MgAsSe3 (space group R-3) by PBEsol+D3 => mean atomic volume 24 Å3/atom
Sc2Sb2SeS5 (space group Pm) by r2SCAN+D3(BJ) => mean atomic volume 24 Å3/atom
LaNi2In (space group R-3m) by MACE-MPA-0 (machine-learned potential) => mean atomic volume 21 Å3/atom
Hf2PtSe4Te2 (space group Cm) by LDA => mean atomic volume 24 Å3/atom